According to Boltzmann equation in r2SCAN+U, with Ru's mass set to 54.9, Ag$_2$CuRuO$_4$ (space group P2/m, monoclinic) (temperature: 300, mass of: Ru, mass: 54.9) has a mean width of the phonons, as a share of their frequency, at 300 K by the Boltzmann equation in r2SCAN+U, with one element's mass changed of 3.00 %, a share of the lattice thermal conductivity that is tunnelling between modes at 300 K by the Boltzmann equation in r2SCAN+U, with one element's mass changed of 5.00 %, a share of the heat-carrying phonons' scattering that is by four-phonon collisions at 300 K by the Boltzmann equation in r2SCAN+U, with one element's mass changed of 16.0 % and a free path beyond which half of the heat is carried at 300 K by the Boltzmann equation in r2SCAN+U, with one element's mass changed of 11.1 nm. According to Boltzmann equation in r2SCAN+U, with O's mass set to 52, spinel magnesium chromite (temperature: 300, mass of: O, mass: 52.0) has a mean width of the phonons, as a share of their frequency, at 300 K by the Boltzmann equation in r2SCAN+U, with one element's mass changed of 0.32 %, a share of the lattice thermal conductivity that is tunnelling between modes at 300 K by the Boltzmann equation in r2SCAN+U, with one element's mass changed of 1.57 %, a share of the heat-carrying phonons' scattering that is by four-phonon collisions at 300 K by the Boltzmann equation in r2SCAN+U, with one element's mass changed of 4.5 % and a free path beyond which half of the heat is carried at 300 K by the Boltzmann equation in r2SCAN+U, with one element's mass changed of 103.2 nm. At the Boltzmann equation in r2SCAN+U, with Nd's mass set to 45 level, Nd$_2$CoPtO$_6$ (space group P2$_1$/c, monoclinic) (temperature: 300, grain: 50, mass of: Nd, mass: 45.0) shows a mean width of the phonons, as a share of their frequency, at 300 K by the Boltzmann equation in r2SCAN+U, with one element's mass changed of 1.75 %, a share of the lattice thermal conductivity that is tunnelling between modes at 300 K by the Boltzmann equation in r2SCAN+U, with one element's mass changed of 8.21 %, a share of the heat-carrying phonons' scattering that is by four-phonon collisions at 300 K by the Boltzmann equation in r2SCAN+U, with one element's mass changed of 4.8 % and a free path beyond which half of the heat is carried at 300 K by the Boltzmann equation in r2SCAN+U, with one element's mass changed of 22.8 nm. According to Boltzmann equation in r2SCAN+U, with W's mass set to 55, MnWO4 (space group P2/c) (temperature: 300, mass of: W, mass: 55.0) has a mean width of the phonons, as a share of their frequency, at 300 K by the Boltzmann equation in r2SCAN+U, with one element's mass changed of 1.95 %, a share of the lattice thermal conductivity that is tunnelling between modes at 300 K by the Boltzmann equation in r2SCAN+U, with one element's mass changed of 6.16 %, a share of the heat-carrying phonons' scattering that is by four-phonon collisions at 300 K by the Boltzmann equation in r2SCAN+U, with one element's mass changed of 6.0 % and a free path beyond which half of the heat is carried at 300 K by the Boltzmann equation in r2SCAN+U, with one element's mass changed of 15.2 nm. At the Boltzmann equation in r2SCAN+U, with Nd's mass set to 87.6 level, A-site-ordered perovskite NdCu3Fe4O12 (temperature: 300, mass of: Nd, mass: 87.6) shows a mean width of the phonons, as a share of their frequency, at 300 K by the Boltzmann equation in r2SCAN+U, with one element's mass changed of 1.40 % and a share of the heat-carrying phonons' scattering that is by four-phonon collisions at 300 K by the Boltzmann equation in r2SCAN+U, with one element's mass changed of 4.0 %. According to Boltzmann equation in r2SCAN+U, with W's mass set to 58.7, wolframite-type nickel tungsten oxide (temperature: 300, mass of: W, mass: 58.7) has a mean width of the phonons, as a share of their frequency, at 300 K by the Boltzmann equation in r2SCAN+U, with one element's mass changed of 1.47 %, a share of the lattice thermal conductivity that is tunnelling between modes at 300 K by the Boltzmann equation in r2SCAN+U, with one element's mass changed of 3.27 %, a share of the heat-carrying phonons' scattering that is by four-phonon collisions at 300 K by the Boltzmann equation in r2SCAN+U, with one element's mass changed of 4.0 % and a free path beyond which half of the heat is carried at 300 K by the Boltzmann equation in r2SCAN+U, with one element's mass changed of 27.2 nm. According to Boltzmann equation in r2SCAN+U, with Li's mass set to 63.5, LiMnVO$_4$ (space group Cmcm, orthorhombic) (temperature: 300, mass of: Li, mass: 63.5) has a mean width of the phonons, as a share of their frequency, at 300 K by the Boltzmann equation in r2SCAN+U, with one element's mass changed of 4.04 %, a share of the lattice thermal conductivity that is tunnelling between modes at 300 K by the Boltzmann equation in r2SCAN+U, with one element's mass changed of 11.64 %, a share of the heat-carrying phonons' scattering that is by four-phonon collisions at 300 K by the Boltzmann equation in r2SCAN+U, with one element's mass changed of 11.6 % and a free path beyond which half of the heat is carried at 300 K by the Boltzmann equation in r2SCAN+U, with one element's mass changed of 20.8 nm.